Computed values

Calculations on interfacial diffusion of C at the Cu(111)/TaN(0001) coincidence interface with Ta-terminated WC-type TaN (periodic interface cell with 4:3 surface cells, 30° between the lattices, TaN strain -0.6% × -0.6%) with DFT-PBEsol (remark: the same calculation in r2SCAN missed its lab check; an idealized interface; some host atoms leave their sites in the lowest form) yield a relative energy of interstitial C, referenced to the most stable C state there of 0.00 eV.
Calculations on C diffusion along the coincidence interface of Mo(110) with bcc Ta(110) (surface cell ratio 9:8, misorientation 19.5°, Ta strain ε1 = 1.1%, ε2 = 1.1%) with RPBE (remark: the same calculation in r2SCAN missed its lab check; an idealized interface; metastable, as the host can rebuild around the defect; the defect probably lies lower away from the interface; an atom of the conductor has entered the other material) yield a relative energy of interstitial C, referenced to the most stable C state there of 0.00 eV.